DFT results

HSE06 hybrid DFT run on zinc oxide (R3m), neutral H_i defect, cell size N_atoms = 32 finished: calculated widest gap near the Fermi level = 2.081 eV, calculated gap between filled and empty levels = 0.000 eV [observed: undoped ZnO (phase not stated): band gap = 3.37 eV (direct, bulk, approximate)]